[r²SCAN] Ta4Ir5Sb5 (space group I-4, no. 82): hole eff. mass (ab plane) = 1.3 m_e, hole effective mass along c = 0.58 m_e
[r2SCAN+rVV10] CsGaCl4 (space group Pnma): hole eff. mass (b direction) = 2.0 m_e, hole effective mass along c = 36 m_e
[r2SCAN+rVV10] C11H9AgCl4N2O2 (space group P21): hole eff. mass (b direction) = 3.4 m_e
[r2SCAN+U+rVV10] Rb2CoCl5 (space group P2/m, no. 10): hole effective mass along c = 0.99 m_e, hole eff. mass (b direction) = 1.0 m_e